compound, space group, case, functional, remark, result
SnPb5SeTe2S3, Pm, -, HSE06, -, crystallographic density Dx 7.108 g/cm^3; average nearest-neighbor distance ⟨dNN⟩ 2.863 Å; a-axis length 7.905 Å; unit-cell parameter b 4.333 Å; lattice parameter c 10.82 Å; conventional-cell β 91.71 °
TaCo, Cmcm, "(110) surface, 12.7 Å film", r²SCAN+SOC, -, work function Φ 4.16 eV
monoclinic HfTlS2F(010), P21/m, 7.3 Å thick layer, PBEsol, -, VBM depth below vacuum 5.91 eV
SrBiO2Cl, P21/m, -, r²SCAN, -, average electron effective mass 0.86 mₑ
orthorhombic AlGa2Mg3(010), Ibam, 21.3 Å thick layer, LDA, doubtful, electronic density of states near the Fermi level (within about 0.2 eV) 0.351 states/eV per atom
Y12Pb2As7Sb7, R-3, far pair, optB88-vdW, doubtful: it includes the strain energy of another functional's geometry, pair interaction energy E_int (negative values indicate attraction) -0.014 eV
Sn2SiGe3, I-4m2, "(100) surface, 8.4 Å film, hydrogen-capped", r²SCAN+D3(BJ), doubtful: it includes the strain energy of another functional's geometry, surface energy γ relative to the bulk crystal and gas-phase H2 0.418 J m-2
rhombohedral Cu4Ag2Ni(11-20), R3m, 6.6 Å thick layer, MACE-MPA-0 (machine-learned potential), -, surface energy 1.09 J m-2
tetragonal RuU2C2, I4/mmm, -, PBEsol, -, electronic density of states near the Fermi level (within about 0.4 eV) 1.593 states/eV per atom; spin polarization near the Fermi level 7.29 %; maximum spin magnetic moment on a single atom 0.117 μ_B
Ag3Sn, I4/mmm, "(100) surface, 6.3 Å film", PBEsol, -, electronic density of states near the Fermi level (within about 0.2 eV) 0.418 states/eV per atom
Co3Cu4, R3m, "(11-20) surface, 3.7 Å film", MACE-MPA-0 (machine-learned potential), -, surface energy 1.96 J m-2
tetragonal Sn6Rh4La(001), I-42m, 14.4 Å thick layer, r²SCAN+SOC, -, electronic density of states near the Fermi level (within about 0.2 eV) 0.514 states/eV per atom
K2SCl4Br2, I4/m, -, LDA, -, hole eff. mass (directional harmonic avg.) 1.681 mₑ
orthorhombic RuTi3(010), Cmcm, 13.3 Å thick layer, PBEsol, -, work function Φ 4.20 eV
wurtzite InAs, P63mc, "Se substituting for In, 1 in 18", vdW-DF2, doubtful: it includes the strain energy of another functional's geometry, substitutional energy 1.73 eV
tetragonal Al5Ag3, P4mm, "Pb on the Al site (site 5 of 5), substitution level 1/20", HSE06, -, electronic density of states near the Fermi level (within about 0.4 eV) 0.286 states/eV per atom
θ-CuAl2, I4/mcm, "Nb on the Cu site, 25% Nb doping", LDA, -, electronic density of states near the Fermi level (within about 0.4 eV) 0.430 states/eV per atom
orthorhombic RuB (ruthenium monoboride), Immm, "(100) surface, 7.2 Å thick layer", r²SCAN+SOC, -, work function Φ 4.80 eV
monoclinic Ni3Ti3HfSi5, Pm, "neutral Ti-site vacancy (next to 3 Ni, 7 Si and 2 Ti), 24-atom supercell", HSE06, -, electronic density of states near the Fermi level (within about 0.4 eV) 0.456 states/eV per atom
monoclinic Cu2MnO5, C2/m, -, r²SCAN, -, electronic density of states near the Fermi level (within about 0.4 eV) 0.508 states/eV per atom
TaWMo, I4mm, "(110) surface, 13.5 Å film", r²SCAN, -, work function Φ 4.63 eV
trigonal Pd2LaBaAs2, P-3m1, "neutral O interstitial, 24-atom supercell", BEEF-vdW, -, electronic density of states near the Fermi level (within about 0.4 eV) 0.320 states/eV per atom
sinoite (disilicon dinitride oxide), -, "Au on the Si site, substitution level 1/16", r²SCAN+rVV10, -, substitutional energy 10.59 eV
tetragonal Y3PSb2(100), I4/mmm, 6.3 Å thick layer, WC, -, work function Φ 3.62 eV